At the transition-state theory on optB88-vdW//r2SCAN+rVV10 level, MoCl5 adsorbed on a full inhibitor layer of trimethylamine (bound by NMe3 → C3H8N* + ½ H2; 3.4 per nm²) on bare W(110) (1.48 nm² cell, gas at 10 Pa) (remark: not checked against measurements; with estimated vibrations) shows a log10 of the equilibrium fractional coverage by the intact molecule at 400 °C, ignoring reactions of 0.0.

At the transition-state theory on rev-vdW-DF2//r2SCAN+rVV10 level, bis(ethylcyclopentadienyl)ruthenium adsorbed on a full inhibitor layer of 2,2,6,6-tetramethyl-3,5-heptanedione (enol) (bound by Hthd + NH2* → C11H19O2* + NH3; 1.7 per nm²) on a-Si3N4 with an areal density of 4.3 per nm² for NH2 and 4.3 per nm² for NH (at a gas pressure of 10 Pa, in a 1.16 nm² simulation cell) (remark: not checked against measurements; one patch of a glass that a learned potential made; the slab has a lower form; with estimated vibrations) shows a log10 of the equilibrium fractional coverage by the intact molecule at 250 °C, ignoring reactions of -8.2.

At the transition-state theory on optB88-vdW//r2SCAN+rVV10 level, tetrakis(dimethylamido)hafnium adsorbed on a full inhibitor layer of butylamine (bound by BuNH2 → C4H10N* + ½ H2; 2.5 per nm²) on clean (0001) facet of Ru (at a gas pressure of 10 Pa, in a 1.57 nm² simulation cell) (remark: not checked against measurements; with estimated vibrations) shows a log10 of the equilibrium fractional coverage by the intact molecule at 250 °C, ignoring reactions of -4.3.

According to transition-state theory on optB88-vdW//r2SCAN+rVV10, tris(acetylacetonato)ruthenium adsorbed on a full inhibitor layer of bis(dimethylamino)dimethylsilane (bound by SiMe2(NMe2)2 + H* → SiC4H12N* + C2H7N; 0.7 per nm²) on methyl-terminated amorphous SiO2 with residual OH (2.8 Si-CH3 and 1.4 OH per nm²), a model of SiOCH (at a gas pressure of 10 Pa, in a 1.45 nm² simulation cell) (remark: not checked against measurements; crowded by its periodic images; one patch of a glass that a learned potential made; the slab may have a lower form; with estimated vibrations) has a log10 of the equilibrium fractional coverage by the intact molecule at 250 °C, ignoring reactions of -2.5.

At the transition-state theory on rev-vdW-DF2//r2SCAN+rVV10 level, H2 adsorbed on TiN(111) surface with 1 ML of F at the lattice positions of the next N layer (at a gas pressure of 10 Pa, in a 0.93 nm² simulation cell) (remark: not checked against measurements) shows a log10 of the equilibrium fractional coverage by the intact molecule at 250 °C, ignoring reactions of -6.6.

At the transition-state theory on r2SCAN+rVV10 level, tetrakis(dimethylamido)titanium adsorbed on amorphous Al2O3 with 7.2 OH per 100 Å² of surface (at a gas pressure of 10 Pa, in a 1.11 nm² simulation cell) (remark: not checked against measurements; one patch of a glass that a learned potential made; the slab has a lower form) shows a log10 of the equilibrium fractional coverage by the intact molecule at 250 °C, ignoring reactions of -4.3.

At the transition-state theory on r2SCAN+rVV10 level, tetrakis(dimethylamido)hafnium adsorbed on hydroxylated m-HfO2(-111) (2.3 terminal OH/nm², 2.3 bridging OH/nm²) (at a gas pressure of 10 Pa, in a 1.31 nm² simulation cell) (remark: not checked against measurements) shows a log10 of the equilibrium fractional coverage by the intact molecule at 250 °C, ignoring reactions of 0.0.

At the transition-state theory on r2SCAN+rVV10 level, methoxo(methyl)bis(methylcyclopentadienyl)hafnium adsorbed on native oxide of tungsten, modeled as amorphous WO3 with 4.1 OH per nm² (at a gas pressure of 10 Pa, in a 1.46 nm² simulation cell) (remark: not checked against measurements; one patch of a glass that a learned potential made) shows a log10 of the equilibrium fractional coverage by the intact molecule at 250 °C, ignoring reactions of -4.9.

At the transition-state theory on rev-vdW-DF2//r2SCAN+rVV10 level, tricarbonyl(trimethylenemethane)ruthenium adsorbed on a full inhibitor layer of butanal (bound by butanal → C4H7O* + ½ H2; 5.9 per nm²) on bare Mo(110) (1.54 nm² cell, gas at 10 Pa) (remark: not checked against measurements; with estimated vibrations) shows a log10 of the equilibrium fractional coverage by the intact molecule at 250 °C, ignoring reactions of -10.9.

According to transition-state theory on r2SCAN+rVV10, bis(cyclopentadienyl)cobalt adsorbed on a full inhibitor layer of butanethiol (bound by BuSH → C4H9S* + ½ H2; 6.1 per nm²) on clean (111) facet of Cu (at a gas pressure of 10 Pa, in a 1.48 nm² simulation cell) (remark: not checked against measurements; with estimated vibrations) has a log10 of the equilibrium fractional coverage by the intact molecule at 250 °C, ignoring reactions of -10.2.

According to transition-state theory on r2SCAN+rVV10, tetrakis(dimethylamido)zirconium adsorbed on hydroxylated m-ZrO2(-111) with 4.5 × 10¹⁴ bridging OH/cm² (at a gas pressure of 10 Pa, in a 1.33 nm² simulation cell) (remark: not checked against measurements; includes a rearrangement of the surface) has a log10 of the equilibrium fractional coverage by the intact molecule at 250 °C, ignoring reactions of 0.0.